Calculated properties

Q: What does r2SCAN+rVV10 give for an O atom (in C11H10Co2O5; bonded to C, and to 2 Mo of the surface) of the adsorbed product of the step CCTBA → CO* + C11H10Co2O5* (CCTBA dissociates at its Co-C bond) on bare Mo(110) (coverage 0.89 per nm²) (remark: the product may have lower forms)?
A: The internuclear distance of the oxygen-carbon bond is 1.34 Å, the distance from O to the nearest surface Mo atom is 2.16 Å, the longest adsorbate–surface O–Mo bond is 2.24 Å and the height along the surface normal, measured from the adsorbate-free slab's topmost heavy atom is 1.8 Å.